DFT results

uranium iron phosphide UFe₂P₂ (space group P4/nmm, No. 129); DFT-PBEsol; elastic tensor component C44: 101.9 GPa; highest spin moment of any atom: 0.329 μB; νH: 0.307; longitudinal wave velocity of the polycrystalline aggregate: 5.949 km/s; transverse sound velocity vt of the polycrystalline aggregate: 3.140 km/s; Debye temperature from elastic constants: 442.8 K
Ni-Co-Al compound Ni₂CoAl₃ (space group P3m1, No. 156); MACE-MPA-0 (machine-learned potential); elastic tensor component C44: 54.18 GPa; νH: 0.329; longitudinal wave velocity of the polycrystalline aggregate: 6.090 km/s; transverse sound velocity vt of the polycrystalline aggregate: 3.073 km/s; Debye temperature from elastic constants: 438.6 K
calcium manganese zinc fluoride CaMnZnF₆ (space group P312, No. 149); MACE-MPA-0 (machine-learned potential); elastic tensor component C44: 41.34 GPa; νH: 0.316; longitudinal wave velocity of the polycrystalline aggregate: 5.709 km/s; transverse sound velocity vt of the polycrystalline aggregate: 2.961 km/s; Debye temperature from elastic constants: 406.6 K
Ti3TaCo4 (space group R-3m); PET-OMat-S (machine-learned potential); elastic tensor component C44: 20.43 GPa; νH: 0.415; longitudinal wave velocity of the polycrystalline aggregate: 4.907 km/s; transverse sound velocity vt of the polycrystalline aggregate: 1.871 km/s; Debye temperature from elastic constants: 265.7 K